DFT results

1. Si dangling bond (three O back bonds) near the SiO$_{2}$/Si(001) interface (model 3), 3.6 Å into the amorphous SiO2 from interface 2: HSE06 hybrid DFT (remark: one site in one model; shallow levels aren't counted) stable charge with the Fermi level at the VBM of Si 1 e, stable charge with the Fermi level at the CBM of Si 0.00 e
2. near-interface Si dangling bond backed by three Si, HfSiO$_{4}$ on Si(001), 0.7 Å into the Si from interface 1, the upper (001) face of Si against HfSiO4: r2SCAN meta-GGA (remark: one site in one model; shallow levels aren't counted) stable charge with the Fermi level at the VBM of Si 0.00 e, stable charge with the Fermi level at the CBM of Si -1 e